DFT results

Calculations on trigonal SrInGeH (P3m1) with LDA yield a formation energy of -0.50 eV per atom. Calculations on tetragonal scheelite BiVO₄ (I4₁/a) (+1.5% biaxial strain in the (110) plane) with rev-vdW-DF2 yield a calculated smallest direct gap of 2.256 eV. With evGW@r2SCAN, we obtain for ferroelectric LiNbO₃ (-0.5% biaxial strain in the (11-20) plane) a calculated smallest direct gap of 5.990 eV. In experiments on unstrained LiNbO3 (R3c), the smallest direct gap is 3.8 eV (single crystal, optical absorption). Calculations on cubic La₃SnO (Pm-3m) with LDA (remark: without LO-TO splitting) yield a highest zone-center phonon frequency of 378 cm⁻¹.